Computed values

According to PET-OMAD-S (machine-learned potential), TaNbTiN3 [Amm2, orthorhombic] has a bulk elastic modulus of 286 GPa.
According to SevenNet-0+D3(BJ) (machine-learned potential), CaHfSi2O7 [C2] has a bulk elastic modulus of 137 GPa.
According to PET-MAD-S 1.6 (machine-learned potential), MgSiAs2 [Cm] has a bulk elastic modulus of 57 GPa.
At the PET-OMAD-S (machine-learned potential) level, YRuAl [P-6m2, hexagonal] shows a bulk elastic modulus of 105 GPa.
At the rev-vdW-DF2 level, InGaSSe [R3m, rhombohedral] shows a bulk elastic modulus of 28 GPa.
According to PET-OMat-S (machine-learned potential), Ti3Ga2 [R-3m, rhombohedral] has a bulk elastic modulus of 114 GPa.
According to MACE-MPA-0 (machine-learned potential), In2TeMoO8 [Cmmm, orthorhombic] has a bulk elastic modulus of 158 GPa.
At the DFT-PBEsol level, BaSnS2 [Pm] shows a bulk elastic modulus of 42 GPa.
At the SevenNet-0+D3(BJ) (machine-learned potential) level, InAlO3 [R3m, rhombohedral] shows a bulk elastic modulus of 187 GPa.
At the PET-OMAD-S (machine-learned potential) level, PdAlTe4 [C2/m, monoclinic] shows a bulk elastic modulus of 56 GPa.
At the MACE-MPA-0+D3(BJ) (machine-learned potential) level, Cs2Cd3Zr2S8 [P-1] shows a bulk elastic modulus of 18 GPa.
At the DFT-PBEsol level, KMgAgTe2 [I-4m2, tetragonal] shows a bulk elastic modulus of 24 GPa.